DFT results

Within HSE06 at r2SCAN's lattice, the V(In)–Si(In) pair in zinc-blende indium(III) phosphide (charge state -1, C1 symmetry) is found to have a Si–P separation averaged over 4 neighbours of the defect's silicon atom (64-site supercell, single-k-point sampling) of 2.311 Å.